Compound	Space group	Theory	Density of states within about 0.4 eV of the Fermi level [states/eV per atom]
Hf1 Si2 Ta2	P4/mbm	r²SCAN	0.252